1. Ba2HfTiN4 (P4mm): DFT (r2SCAN) (remark: signs depend on the cell's orientation) piezoelectric coefficient d15 0.4 pC/N, piezoelectric coefficient d31 4.8 pC/N, piezoelectric coefficient d33 -11.8 pC/N